Calculated properties

We ran SevenNet-l3i5 (machine-learned potential) on Sc4Zr (space group I4/m) and found that its bulk modulus is 65 GPa.

When HfZrMoRh (space group F-43m) is calculated with PBEsol, the bulk modulus is 181 GPa.

When FeGa2O4 (space group P-3m1) is calculated with rVV10, the bulk modulus is 97 GPa.

When Ca2CdNSb (space group P4/mmm) is calculated with HSE06, the bulk modulus is 67 GPa.

When Sc3Sb (space group Pm-3n) is calculated with PBEsol, the bulk modulus is 70 GPa.

When Nb2NiAl3 (space group P63/mmc) is calculated with PET-OMat-S (machine-learned potential), the bulk modulus is 152 GPa.

When MgAgCl3 (space group P-31m) is calculated with PET-MAD-S 1.6 (machine-learned potential), the bulk modulus is 22 GPa.

We ran PBEsol on CoNi3Cu2In2 (space group Fmmm) and found that its bulk modulus is 163 GPa.

We ran PBEsol on Pt6Zn2N (space group P4/mmm) and found that its bulk modulus is 224 GPa.

When BaIn2S2Se2 (space group Cccm) is calculated with PET-OMAD-S (machine-learned potential), the bulk modulus is 29 GPa.

We ran LDA on Zr2MoPd (space group Fm-3m) and found that its bulk modulus is 176 GPa.

When KNaCdSnS4 (space group I-4) is calculated with PBEsol, the bulk modulus is 26 GPa.

When PbMoSe4 (space group I4_1/a) is calculated with PBEsol, the bulk modulus is 38 GPa.

We ran HISS on BaSrCdB2O6 (space group Cm) and found that its bulk modulus is 96 GPa.

We ran PBEsol on HgCd2STe2 (space group Cm) and found that its bulk modulus is 47 GPa.

When Ru3Si2 (space group P-3m1) is calculated with PBEsol, the bulk modulus is 235 GPa.

We ran PBEsol on ScPt2In (space group P4/mmm) and found that its bulk modulus is 160 GPa.

When MgPbF6 (space group Fm-3m) is calculated with PBEsol, the bulk modulus is 72 GPa.

When Ag2ZnPbTe4 (space group I-42m) is calculated with PBEsol, the bulk modulus is 45 GPa.

We ran PBEsol on MgHg3O4 (space group I4/mmm) and found that its bulk modulus is 124 GPa.

When Li3Mg2BiO6 (space group C2/m) is calculated with PBEsol, the bulk modulus is 98 GPa.

When CuCdI3 (space group C2/m) is calculated with rVV10, the bulk modulus is 23 GPa.

When LaAsS2 (space group Cm) is calculated with PBEsol, the bulk modulus is 31 GPa.

When In2GeBr2I2 (space group C2/m) is calculated with PBEsol, the bulk modulus is 20 GPa.

We ran SevenNet-0+D3(BJ) (machine-learned potential) on MgCd2Zn2O5 (space group R3m) and found that its bulk modulus is 113 GPa.

We ran B3LYP on Zn3Se2Te (space group Imm2) and found that its bulk modulus is 50 GPa.

When SnPb3Cl8 (space group Cm) is calculated with PBEsol, the bulk modulus is 24 GPa.

When LaInAlGe2 (space group P3m1) is calculated with PBEsol, the bulk modulus is 67 GPa.

We ran PBEsol on calcium cyanamide (space group P6_3/mmc) and found that its bulk modulus is 75 GPa.

We ran PET-OMAD-S (machine-learned potential) on Ti4V2CN5 (space group P3m1) and found that its bulk modulus is 270 GPa.

When TiCrSi3C5 (space group P3m1) is calculated with PBEsol, the bulk modulus is 202 GPa.

We ran HSE06 on lithium phosphate (space group I-42m) and found that its bulk modulus is 78 GPa.